1. La<sub>8</sub>SbAs<sub>3</sub>Te<sub>4</sub> (R-3m), antimony-121 Mössbauer spectra: r2SCAN+rVV10 isomer shift against InSb (Sb) 1.17 mm/s, quadrupole coupling (Sb) -0.72 mm/s, field gradient Vzz (Sb) 1.65 ×10²¹ V/m², field gradient's asymmetry (Sb) 0.00
2. SbPO<sub>4</sub> (Pnma), antimony-121 Mössbauer spectra: r2SCAN+rVV10 isomer shift against InSb (Sb) -6.42 mm/s, quadrupole coupling (Sb) 13.49 mm/s, field gradient Vzz (Sb) -30.8 ×10²¹ V/m², field gradient's asymmetry (Sb) 0.06
3. La<sub>2</sub>Rh<sub>4</sub>Sn<sub>3</sub>Sb (P-4m2), antimony-121 Mössbauer spectra: r²SCAN isomer shift against InSb (Sb) 1.86 mm/s, quadrupole coupling (Sb) 5.78 mm/s, field gradient Vzz (Sb) -13.2 ×10²¹ V/m², field gradient's asymmetry (Sb) 0.00
4. Tm<sub>6</sub>FeSb<sub>2</sub> (P-62m), antimony-121 Mössbauer spectra: r2SCAN+rVV10 isomer shift against InSb (Sb) 1.85 mm/s, quadrupole coupling (Sb) 0.81 mm/s, field gradient Vzz (Sb) -1.85 ×10²¹ V/m², field gradient's asymmetry (Sb) 0.00
5. LiSbS2 (R-3), 121Sb Mössbauer spectrum: r²SCAN isomer shift against InSb (Sb) -4.27 mm/s, quadrupole coupling (Sb) 11.68 mm/s, field gradient Vzz (Sb) -26.6 ×10²¹ V/m², field gradient's asymmetry (Sb) 0.38
6. manganostibite (Mn<sub>7</sub>SbO<sub>8</sub>(AsO<sub>4</sub>)), antimony-121 Mössbauer spectra: r²SCAN isomer shift against InSb (Sb) 7.50 mm/s, quadrupole coupling (Sb) 0.98 mm/s, field gradient Vzz (Sb) -2.24 ×10²¹ V/m², field gradient's asymmetry (Sb) 0.67
7. Sc<sub>6</sub>SbS<sub>4</sub> (Cmcm), antimony-121 Mössbauer spectra: r²SCAN isomer shift against InSb (Sb) 1.70 mm/s, quadrupole coupling (Sb) 5.17 mm/s, field gradient Vzz (Sb) -11.8 ×10²¹ V/m², field gradient's asymmetry (Sb) 0.84
8. Ca<sub>3</sub>Sb<sub>2</sub>Te<sub>2</sub>S<sub>4</sub> (R-3m), antimony-121 Mössbauer spectra: r2SCAN+rVV10 isomer shift against InSb (Sb) -7.35 mm/s, quadrupole coupling (Sb) -0.24 mm/s, field gradient Vzz (Sb) 0.54 ×10²¹ V/m², field gradient's asymmetry (Sb) 0.00
9. Ca<sub>5</sub>GeSb<sub>2</sub> (Pnma), antimony-121 Mössbauer spectra: r2SCAN+rVV10 isomer shift against InSb (Sb) 1.48 mm/s, quadrupole coupling (Sb) -2.09 mm/s, field gradient Vzz (Sb) 4.77 ×10²¹ V/m², field gradient's asymmetry (Sb) 0.68
10. Na<sub>2</sub>AgSbCl<sub>8</sub> (P2/m), antimony-121 Mössbauer spectra: r2SCAN+rVV10 isomer shift against InSb (Sb) 4.10 mm/s, quadrupole coupling (Sb) -1.74 mm/s, field gradient Vzz (Sb) 3.98 ×10²¹ V/m², field gradient's asymmetry (Sb) 0.02
11. LaAuSb (P6<sub>3</sub>/mmc), antimony-121 Mössbauer spectra: r2SCAN+rVV10 isomer shift against InSb (Sb) 1.17 mm/s, quadrupole coupling (Sb) 5.42 mm/s, field gradient Vzz (Sb) -12.4 ×10²¹ V/m², field gradient's asymmetry (Sb) 0.00
12. Mg<sub>2</sub>Sb (I4/mmm), antimony-121 Mössbauer spectra: r²SCAN isomer shift against InSb (Sb) 0.77 mm/s, quadrupole coupling (Sb) 1.74 mm/s, field gradient Vzz (Sb) -3.97 ×10²¹ V/m², field gradient's asymmetry (Sb) 0.00
13. Ba<sub>2</sub>GaSbAs (P2<sub>1</sub>/m), antimony-121 Mössbauer spectra: r2SCAN+rVV10 isomer shift against InSb (Sb) 0.17 mm/s, quadrupole coupling (Sb) 8.53 mm/s, field gradient Vzz (Sb) -19.5 ×10²¹ V/m², field gradient's asymmetry (Sb) 0.95
14. AgSbTe (C2/m), antimony-121 Mössbauer spectra: r2SCAN+rVV10 isomer shift against InSb (Sb) -3.17 mm/s, quadrupole coupling (Sb) 13.23 mm/s, field gradient Vzz (Sb) -30.2 ×10²¹ V/m², field gradient's asymmetry (Sb) 0.03
15. Y<sub>12</sub>Co<sub>5</sub>Sb (Immm), antimony-121 Mössbauer spectra: r²SCAN isomer shift against InSb (Sb) 1.56 mm/s, quadrupole coupling (Sb) -1.38 mm/s, field gradient Vzz (Sb) 3.15 ×10²¹ V/m², field gradient's asymmetry (Sb) 0.40
16. AgAlSbS<sub>4</sub> (Imma), antimony-121 Mössbauer spectra: r²SCAN isomer shift against InSb (Sb) -4.27 mm/s, quadrupole coupling (Sb) 1.11 mm/s, field gradient Vzz (Sb) -2.53 ×10²¹ V/m², field gradient's asymmetry (Sb) 0.83
17. RhSbO<sub>4</sub> (Pnc2), antimony-121 Mössbauer spectra: r²SCAN isomer shift against InSb (Sb) 6.76 mm/s, quadrupole coupling (Sb) 4.04 mm/s, field gradient Vzz (Sb) -9.21 ×10²¹ V/m², field gradient's asymmetry (Sb) 0.26
18. L-SbOF, antimony-121 Mössbauer spectra: r2SCAN+rVV10 isomer shift against InSb (Sb) -4.54 mm/s, quadrupole coupling (Sb) 16.72 mm/s, field gradient Vzz (Sb) -38.1 ×10²¹ V/m², field gradient's asymmetry (Sb) 0.16
19. Ag<sub>6</sub>InSb (Pmm2), antimony-121 Mössbauer spectra: r²SCAN isomer shift against InSb (Sb) -1.67 mm/s, quadrupole coupling (Sb) 2.37 mm/s, field gradient Vzz (Sb) -5.41 ×10²¹ V/m², field gradient's asymmetry (Sb) 0.04
20. SrRh<sub>6</sub>GeSb<sub>3</sub> (P-6m2), antimony-121 Mössbauer spectra: r²SCAN isomer shift against InSb (Sb) 1.68 mm/s, quadrupole coupling (Sb) -5.01 mm/s, field gradient Vzz (Sb) 11.4 ×10²¹ V/m², field gradient's asymmetry (Sb) 0.74
21. SrCaAg<sub>2</sub>Sb<sub>2</sub> (P-3m1), antimony-121 Mössbauer spectra: r2SCAN+rVV10 isomer shift against InSb (Sb) 1.73 mm/s, quadrupole coupling (Sb) 5.34 mm/s, field gradient Vzz (Sb) -12.2 ×10²¹ V/m², field gradient's asymmetry (Sb) 0.00
22. SmIrSb (Pnma), antimony-121 Mössbauer spectra: r²SCAN isomer shift against InSb (Sb) 2.23 mm/s, quadrupole coupling (Sb) -2.61 mm/s, field gradient Vzz (Sb) 5.94 ×10²¹ V/m², field gradient's asymmetry (Sb) 0.20
23. La10Ge3Sb3 (P-62m), 121Sb Mössbauer spectrum: r²SCAN isomer shift against InSb (Sb) 1.28 mm/s, quadrupole coupling (Sb) -2.82 mm/s, field gradient Vzz (Sb) 6.42 ×10²¹ V/m², field gradient's asymmetry (Sb) 0.31
24. CsGe2SbCl8 (P-1), 121Sb Mössbauer spectrum: r2SCAN+rVV10 isomer shift against InSb (Sb) -10.64 mm/s, quadrupole coupling (Sb) -4.88 mm/s, field gradient Vzz (Sb) 11.1 ×10²¹ V/m², field gradient's asymmetry (Sb) 0.54